At the DFT (r2SCAN) level, WC in P-6m2 (WC-type structure, in compression along [10-10], other stresses relaxed) shows a length of the most stretched W–C bond at 0% compressive strain of 2.199 Å, a length of the most stretched W–C bond at 0.8% compressive strain of 2.199 Å, a length of the most stretched W–C bond at 2% compressive strain of 2.198 Å, a length of the most stretched W–C bond at 4% compressive strain of 2.198 Å, a length of the most stretched W–C bond at 6% compressive strain of 2.198 Å and a length of the most stretched W–C bond at 8% compressive strain of 2.200 Å.